- [Cr(H2O)6]³⁺ + C3H3N2⁻ ⇌ [Cr(C3H4N2)(OH)(H2O)4]²⁺ + H2O in water, ligand, in any protonation state: pyrazole: ωB97M-V/C-PCM//B3LYP-D4 with no outer waters (remark: the same calculation in ωB97M-V/SMD missed its lab check) log10 of the stability constant at 25 °C 37.2